Calculated properties

Al₃Lu (Pm3̄m) by RPBE + defect scattering theory (remark: not checked against measurements; this defect holds the excess only below a site fraction of about 8e-07 at 400 °C) → dilute-limit residual resistivity increase per at.% of excess Lu, off-stoichiometry accommodated by vacancies on the Al sublattice 45.6 micro-ohm cm